Simulation summary

1. ZrCl2I2 in No. 13, neutral I vacancy defect (Vac(I)), 30-atom supercell, elemental reference states: MACE-MPA-0+D3(BJ) (machine-learned potential) formation energy 2.2 eV
2. PdSrP in No. 198, Ag on the Pd site (Ag(Pd)), site fraction 1/8: PET-OMat-S (machine-learned potential) ΔE_sub 1.1 eV
3. ZnCd2MgTe4 in No. 1, Ag on the Mg site (Ag(Mg)), site fraction 1/4: r2SCAN+SOC (remark: doubtful: it includes the strain energy of another functional's geometry) ΔE_sub 2.4 eV
4. MnSbSe2Br in No. 62, (010) facet, 7.9 Å thick film: HSE (remark: not the ground state) ionization potential (IP) 6.1 eV
5. Al2CuPd2Y3Mg in No. 38, neutral Cu on the Pd site (Cu(Pd)), supercell of 36 atoms: r²SCAN mean radial displacement of the defect's first coordination shell (positive outward) -0.005 Å, maximum host-atom displacement 0.032 Å
6. Cd4Hg3S5Se2 in Cm, As substituting for S (site 4 of 5), 1 in 15: MS-B86bl (remark: doubtful: it includes the strain energy of another functional's geometry) ΔE_sub 1.1 eV
7. Ga6PAs5 in R3, neutral P-on-As antisite (site 1 of 3), 24-atom cell, from the pure elements: r2SCAN+SOC (remark: doubtful: it includes the strain energy of another functional's geometry) formation energy -0.1 eV
8. NaCsSe in No. 129, neutral H at an interstitial site (H(i)), 24-atom supercell, elemental reference states: vdW-DF-cx (remark: doubtful: it includes the strain energy of another functional's geometry) formation energy 1.7 eV
9. LuBiO4 in C2/c, (010) surface, 5.5 Å film: PBEsol+D3(BJ) theoretical Eg 1.1 eV
10. La2CoAg in P21/m, (010) surface, 4.5 Å film: r2SCAN+rVV10 (remark: doubtful) DOS within ~0.2 eV of EF 0.612 states/eV per atom
11. W2ZrO8, As on the O site (As(O)) (1-fold site) in a sheet, site fraction 1/24: HSE (remark: doubtful) E_vac − E_CBM 5.8 eV
12. Mo4Nb in No. 87, (110) facet, 15.0 Å thick film: r²SCAN DOS within ~0.2 eV of EF 0.595 states/eV per atom
13. LuHOS in No. 11: HSE atomic volume 15 Å³ per atom
14. Cr2WMoN4 in P3m1, Sn substituting for Cr (site 2 of 4), 8.33% Sn: HSE (remark: doubtful) total magnetic moment per cell 15.31 Bohr magnetons, highest spin moment of any atom 2.744 Bohr magnetons
15. GaIn2Sb3 in No. 12: r²SCAN (remark: doubtful: the k-mesh, or the interpolation on it, may be too coarse) lattice constant a 7.202 Å, b lattice parameter 12.74 Å, cell length c 4.212 Å
16. CaSiN2 in Pna21, C substituting for N (site 1 of 2), 1 in 16: GGA-PBEsol total magnetic moment per cell 1 Bohr magnetons, highest spin moment of any atom 0.367 Bohr magnetons